HSE06 run on near-interface Si dangling bond with one Ge and two Si back-bonds at SiO2-covered Si0.5Ge0.5(001) strained to Si, 0.8 Å into the Si0.5Ge0.5 from interface 2, total charge 0, reaction: Si• + HCl → Si-Cl + H (remark: one path at one site in one model; a route with other bond changes is lower; the released atom ends up bonded, not free; not checked against measurements) finished: forward activation energy = 0.47 eV, activation energy for the reverse reaction, Ea,r = 1.41 eV